Ni(Me-amd)2 adsorbed on Al-terminated Ni2Al3(10-11), Me-amd: N,N'-dimethylacetamidinate / detailed balance with unit sticking on rev-vdW-DF2 (remark: this method missed its lab check on binding energies; some starts fell apart, so it may be short-lived) / log10 k_des (s⁻¹) at 200 °C -35.3 / log10 k_des (s⁻¹) at 300 °C -25.4 / log10 k_des (s⁻¹) at 400 °C -18.4